First-principles data

* unsupported 6-cation-layer (111) slab cleaved from ferroelectric o-HfO2 (Pca21), polarization along c, 1×2 surface cell, positive and negative polar surfaces bearing 2 OH⁻ and 2 H⁺ respectively, La-doped (2 on Hf sites, with 1 O vacancy, per 90 Å² cell), dopants in the surface cation layer on the negative side: PBEsol on r2SCAN+rVV10 geometries (remark: the same calculation in r2SCAN+rVV10 missed its lab check; includes a lasting rearrangement of the host) energy change on moving La from the middle of the film to the given site (negative if favorable) -1.629 eV per La
* free-standing (110)-cut membrane of rutile-structured TiO2 (P42/mnm) comprising 6 cationic layers, 1 La (on Ti) + 1 H (interstitial) per 38 Å² 2×1 cell, clean faces, dopants in the first cation layer: LDA on r2SCAN+rVV10 geometries (remark: the same calculation in r2SCAN+rVV10 missed its lab check) energy change on moving La from the middle of the film to the given site (negative if favorable) -1.918 eV per La
* unsupported (-111) nanosheet comprising 6 cationic layers of m-ZrO2 (P21/c), 2×1 in-plane supercell, bare slab, 2 La replacing Zr plus 1 O vacancy in a 89 Å² cell, dopants in the topmost cation layer: r2SCAN on r2SCAN+rVV10 geometries (remark: the same calculation in r2SCAN+rVV10 missed its lab check) energy change on moving La from the middle of the film to the given site (negative if favorable) -1.682 eV per La
* unsupported (001) nanosheet comprising 6 cationic layers of m-Hf0.5Zr0.5O2 (P21/c), Hf and Zr in alternate planes, 2×1 cell, bare, doped with 1 La for Hf and 1 interstitial H per 53 Å² cell, dopants in the second cation layer at the face with the lower vacuum level before doping: r2SCAN+rVV10 (remark: this method missed its lab check; includes a move of the H to the surface) energy change on moving La from the middle of the film to the given site (negative if favorable) -0.158 eV per La